Crystal	Case	Functional	Remark	Energy with respect to 0.5 rutile TiO2 + 0.5 rutile GeO2 [meV per formula unit]
rutile TiO2/GeO2 (100) superlattice	alternating layers 2 and 2 cation planes thick, mechanically free	r2SCAN+rVV10	not checked against measurements	10.0